With transition-state theory on r2SCAN+rVV10, we obtain for 1,3-diisopropylimidazol-2-ylidene adsorbed on a-Al<sub>2</sub>O<sub>3</sub> with a surface OH coverage of 7.2 per nm² (lateral cell area 2.22 nm², under 10 Pa of gas) (remark: not checked against measurements; one patch of a glass that a learned potential made; the slab has a lower form) a log10 of the equilibrium fractional coverage by the intact molecule, ignoring reactions (250 °C) of 0.0.
Calculations on tetrakis(dimethylamido)hafnium adsorbed on a full inhibitor layer of aniline (bound by aniline + OH* → C6H6N* + H2O; 2.7 per nm²), less one molecule per cell, on a-MoO<sub>3</sub> with 4.1 OH/nm² (Mo native oxide model) (lateral cell area 1.46 nm², under 10 Pa of gas) with transition-state theory on HSE06-D3(BJ)//r2SCAN+rVV10 (remark: not checked against measurements; one patch of a glass that a learned potential made; with estimated vibrations) yield a log10 of the equilibrium fractional coverage by the intact molecule, ignoring reactions (250 °C) of 0.0.